{"formula": "Ge1 Pd1 Ti1", "sg": "P-6m2, #187", "case": "(11-20) facet, 4.3 Å film", "xc": "PBEsol", "computed bandgap [eV]": 0.00}
{"formula": "Al3 Cu1 Ru1", "sg": "I4mm, #107", "case": "neutral Al-on-Ru antisite (Al_Ru), 25-atom cell, from the pure elements", "xc": "MS-B86bl", "remark": "doubtful: it includes the strain energy of another functional's geometry", "defect formation energy [eV]": 2.74}
{"formula": "Ga1 Hf1 Sc2", "sg": "P4/mmm, #123", "case": "(110) facet, 9.0 Å film", "xc": "HSE06", "DOS near EF (about ±0.2 eV) [states/eV per atom]": 0.826}
{"formula": "Ga1 In1 S2", "sg": "P2_1/m, #11", "xc": "HSE06", "me* [m_e]": 0.41}
{"formula": "Al1 Ca1 F1 Ge1 O4", "sg": "C2/c, #15", "xc": "PBEsol", "volume [A^3/atom]": 11.4}
{"formula": "CsGaSe2", "sg": "C2/c", "case": "neutral Ga vacancy, 32-atom cell, from the pure elements", "xc": "HSE06", "remark": "doubtful: it includes the strain energy of another functional's geometry", "defect formation energy [eV]": 3.99}
{"formula": "Mg3 Pt1 Si2 Y3", "sg": "P-62m, #189", "xc": "LDA", "DOS near EF (about ±0.2 eV) [states/eV per atom]": 0.424}
{"formula": "C1 Sn3", "sg": "Pmmn, #59", "xc": "r2SCAN", "enthalpy of formation [eV atom⁻¹]": 0.62}
{"formula": "Al2 Ni1 Pt1 Ti2", "sg": "P-6m2, #187", "case": "(11-20) facet, 4.3 Å film", "xc": "PBEsol", "work function Φ [eV]": 4.75}
{"formula": "Pb5 S4 Se2 Sn1", "sg": "Pm, #6", "case": "neutral S-on-Se antisite (S_Se) (next to 5 Pb and 1 Sn), 24-atom cell", "xc": "r2SCAN", "mean outward displacement of first-shell atoms from the defect site [angstrom]": -0.046, "maximum host-atom displacement [angstrom]": 0.074}
{"formula": "Ag5 Au3", "sg": "I-4m2, #119", "case": "(100) facet, 10.2 Å film", "xc": "HSE06", "DOS near EF (about ±0.2 eV) [states/eV per atom]": 0.224}
{"formula": "KLiO", "sg": "Cmce", "case": "(001) surface, 12.8 Å film", "xc": "HSE06", "computed bandgap [eV]": 3.24}
{"formula": "Al1 Ni1 S7 Y3", "sg": "P6_3, #173", "case": "P-for-S substitution (P_S) (site 3 of 3), 1 in 14", "xc": "HSE06", "remark": "doubtful", "computed largest spacing between adjacent energy levels near the Fermi level [eV]": 1.298}
{"formula": "Ge1 W3", "sg": "Pm-3n, #223", "case": "neutral H interstitial defect (H_i), 32-atom cell, W-rich", "xc": "vdW-DF2", "remark": "doubtful: it includes the strain energy of another functional's geometry", "defect formation energy [eV]": 1.86}
{"formula": "K2 O4 P1 Tl1", "sg": "Imm2, #44", "case": "(100) facet, 11.3 Å film", "xc": "HSE06", "computed bandgap [eV]": 4.53}
{"formula": "Ge4 N3 Sc10", "sg": "I4/mmm, #139", "case": "neutral vacancy on the N sublattice (V_N) (site 1 of 2), 34-atom cell", "xc": "HSE06", "DOS near EF (about ±0.4 eV) [states/eV per atom]": 0.579}